DFT results

With TASK, we obtain for tetragonal FeWO4Cl (No. 129) (remark: not the ground state) a magnetic moment per atom of 0.71 μB per atom.
Calculations on tetragonal rutile vanadium dioxide with HSE03 yield a magnetic moment per atom of 0.33 μB per atom.